Computed values

When Ba3 Mg1 O4 (Pm-3m) is calculated with GGA-PBEsol, the average electron effective mass is 0.25 mₑ.

When Li2 O1 (Fm-3m) is calculated with GGA-PBEsol, the average electron effective mass is 0.51 mₑ.

When Ag1 S1 Se1 Y1 (R-3m) is calculated with r²SCAN, the average electron effective mass is 0.34 mₑ.

When Al2 Be1 Te4 (I-4) is calculated with HSE (remark: doubtful), the average electron effective mass is 1.07 mₑ.

We ran HSEsol on Ag2 O4 Si1 Zn1 (I-4) and found that its average electron effective mass is 0.35 mₑ.

When Ge1 O5 Sc2 (Cmc21) is calculated with r²SCAN, the average electron effective mass is 0.67 mₑ.

When Ag1 Cu1 Fr2 O4 (Amm2) is calculated with PBEsol+U (remark: doubtful), the average electron effective mass is 1.92 mₑ.

When Al1 As1 S1 Zn1 (R3m) is calculated with MS-B86bl, the average electron effective mass is 0.19 mₑ.

When H6 Na1 Rb5 (P-62m) is calculated with DFT-LDA, the average electron effective mass is 0.44 mₑ.

We ran GGA-PBEsol on Ba2 F2 S1 (P-3m1) and found that its average electron effective mass is 0.78 mₑ.

When Bi1 O6 Sc1 Zn2 (R3) is calculated with r²SCAN, the average electron effective mass is 0.36 mₑ.

When SrCa3S4 (P4/mmm) is calculated with HSE (remark: doubtful), the average electron effective mass is 0.41 mₑ.

We ran GGA-PBEsol on Au1 Ca1 O2 (C2/m) and found that its average electron effective mass is 0.35 mₑ.

When Cd2 Hg1 S1 Te2 (Imm2) is calculated with TASK, the average electron effective mass is 0.11 mₑ.

When Br2 Cs3 N6 Rb1 (P4) is calculated with DFT-LDA, the average electron effective mass is 0.73 mₑ.

We ran HSE on Au2 Br3 I1 Rb6 (C2) and found that its average electron effective mass is 0.70 mₑ.

When Br1 I1 O2 Sc2 (C2/m) is calculated with rVV10, the average electron effective mass is 2.18 mₑ.

We ran SCAN+rVV10 on Bi2 Pb3 Te6 (R-3m) and found that its average electron effective mass is 0.16 mₑ.

When Mo1 S4 Sr1 (I41/a) is calculated with GGA-PBEsol, the average electron effective mass is 0.86 mₑ.

When Ca1 Cs2 S1 Se3 Zn2 (Cm) is calculated with GGA-PBEsol, the average electron effective mass is 0.25 mₑ.

When Ge4 S4 Se1 Sn2 Te1 (Cm) is calculated with r²SCAN (remark: doubtful: it relaxed to a cell whose proportions differ from the given one's by over 8%), the average electron effective mass is 0.22 mₑ.

When Ag4 K1 Rb1 Te4 Tl2 (C2/m) is calculated with r²SCAN, the average electron effective mass is 0.10 mₑ.

When Hf1 Mo2 O8 (P-3m1) is calculated with vdW-DF2, the average electron effective mass is 0.97 mₑ.

We ran GGA-PBEsol on Mg3 O2 Se1 (Cmc21) and found that its average electron effective mass is 0.23 mₑ.